{"compound": "corundum (alumina)", "system": "aluminum self-interstitial (Al(i)), charge 0, spin 1/2, about C3 symmetry", "method": "DD-PBE0 on HSE06 geometries", "remark": "the state is in doubt", "net spin magnetization summed over all Al sites [electrons]": 0.65, "net spin magnetization summed over all O sites [electrons]": 0.35}